Simulation summary

Al3Sc (space group Pm-3m), P trapped at a vacancy of Al, P next to 4 Sc and 8 Al by DFT (r2SCAN) -> shortest P-Sc interatomic distance 2.77 Å, shortest P-Al interatomic distance 2.94 Å, d(P–V_Al) with the vacancy at the nearest ideal Al site 0.00 Å